Q: What does r²SCAN give for a C vacancy near the nitrided SiO2/4H-SiC interfaces on both polar faces (0.8 Å into the 4H-SiC from interface 2, the C face, (000-1), of 4H-SiC against nitrided SiO2, at a site bonded to 1 O + 3 Si) (remark: one site in one model; one charge is only metastable; the same calculation in HSE06 missed its lab check)?
A: The thermodynamic charge-state transition energy (0/-1) measured from the valence band top of 4H-SiC is 2.86 eV and the thermodynamic charge-state transition energy (-1/-2) measured from the valence band top of 4H-SiC is 3.00 eV.

Task: estimate the HSE result for a C dangling bond (backed by three Si) with B in place of the C near the interface of Al2O3 on 4H-SiC(0001) (1.1 Å into the 4H-SiC from interface 2, the C face, (000-1), of 4H-SiC against Al2O3) (remark: one site in one model; one charge is only metastable; this method missed its lab check).
Answer: thermodynamic charge-state transition energy (+2/+1) measured from the valence band top of 4H-SiC -0.24 eV